Computed values

At the PBEsol level, a thin film exposing the (110) face of Ga2Pd2PtRh (film thickness ~7 Å, plane indexed on the ordered lattice, Al replacing the outermost Ga atoms) shows a ⟨d_NN⟩ of 2.454 Å, a z_max − z_min of the atomic positions of 5.810 Å and a nearest-neighbour separation between a substitutional atom and the host film of 2.428 Å. According to r²SCAN, a (110) film of La3RhAu (about 12 Å thick (on the ordered crystal's own axes), with Lu for the outermost La) has a vacuum work function of 3.12 eV. At the WC level, AuCu4Mg3Zn (Fmm2, No. 42) shows a mean density of states in a window of roughly ±0.4 eV centred on E_F of 0.288 states/eV per atom. According to BLYP, Au2La8Pt (C2/m, No. 12) has a calculated E_g of 0.00 eV. At the PBEsol level, a neutral Fe-on-Co antisite in Fe2CoNi (P-6m2) (36-atom cell) (remark: doubtful) shows an average outward displacement of the defect's nearest neighbors of -0.003 Å and a max. displacement of host atoms of 0.015 Å. According to rigid-ion Morse (force field), Ca5O6Sr (C2/m, No. 12) has a modulus of rigidity (Hill average) of 60.34 GPa, a Young's modulus (Voigt–Reuss–Hill average) of 153.0 GPa, a ν (Hill average) of 0.268, a v_L (polycrystal) of 7.116 km s⁻¹, a v_t (polycrystal) of 4.007 km s⁻¹ and a Debye temperature from elastic constants of 548.9 K. According to r2SCAN+SOC, the Cd_Ir defect (next to 3 Ir and 7 Si) in Ir4Si5 (P21/m, No. 11) (substituted fraction x = 1/16) (remark: doubtful: it includes the strain energy of another functional's geometry) has a substitution energy E_sub of 3.85 eV. At the HSE06 level, BaF6Si (110) (Fm-3m, No. 225) (t_film = 9.0 Å) shows a calculated E_g of 6.68 eV. According to r²SCAN, Mg2PdSc (F-43m, No. 216) has an enthalpy of formation of -0.42 eV/atom. According to PBEsol, a thin film exposing the (10-10) face of Ag5Al (t_film ≈ 9 Å, surface ∥ parent {11-20}_hex) has an a-axis length of 4.643 Å, a cell parameter along the b axis of 4.936 Å, a ⟨d_NN⟩ of 2.745 Å and a z_max − z_min of the atomic positions of 7.025 Å. At the r²SCAN level, a nanosheet of F7In3Se shows an a-axis length of 6.849 Å and a z_max − z_min of the atomic positions of 2.873 Å. At the PBEsol level, MAX-phase CGeV2 shows a mean density of states in a window of roughly ±0.2 eV centred on E_F of 0.657 states/eV per atom. At the PBEsol+D3(BJ) level, trirutile Bi2MgO6 (001) (t_film = 14.7 Å) shows a VBM depth below vacuum of 6.58 eV. At the PBEsol level, ThCr2Si2-type ErFe2Ge2 (100) (I4/mmm, No. 139) (t_film = 3.9 Å) shows a net magnetization of 1.19 μB/atom. At the PBEsol+U level, the Zn_Nb defect in B-Nb2O5 (C2/c, No. 15) (substituted fraction x = 1/8) shows a net magnetic moment of the simulation cell (spin only) of 3 μB and a largest single-site spin moment (m_max) of 0.993 μB. At the PET-OMat-S (machine-learned potential) level, Al2CaMg2N4 (Cm, No. 8) shows a bulk modulus of 126 GPa.